Computed values

Within PET-OMAD-S (machine-learned potential), Ta2Nb2MoP5 (space group P-6m2) (P-6m2 atomic arrangement with 0% mixed pairs) is found to have an energy of formation of -0.99 eV per atom.
Within MACE-MPA-0 (machine-learned potential), MnPd2Pt9 (space group P4/mmm) is found to have an energy of formation of -0.15 eV per atom.
Experiment gives CoPt (P4/mmm) a formation enthalpy of -26.8 kJ/mol, or -0.139 eV/atom (ordered). Within DFT (r2SCAN), CoPt (space group Amm2) is found to have an energy of formation of -0.10 eV per atom.
Within DFT (r2SCAN), Hf6GeSi (space group Pm-3) is found to have an energy of formation of -0.24 eV per atom.
Within vdW-DF3-opt2, BiSeBr (space group P3m1) is found to have an energy of formation of -0.68 eV per atom.
Ti5S4Se6 (space group C2/m) (C2/m atomic arrangement with 23% mixed pairs) was studied in vdW-DF-C09 (remark: doubtful: it includes the strain energy of another functional's geometry), where its energy of formation equals -1.41 eV per atom.
Sc6SnGeO4 (space group C2/m) was studied in r²SCAN+rVV10 (remark: doubtful: it includes the strain energy of another functional's geometry), where its energy of formation equals -2.32 eV per atom.
Within TM, AuAgPdSn (space group Ama2) (remark: doubtful: it includes the strain energy of another functional's geometry) is found to have an energy of formation of -0.26 eV per atom.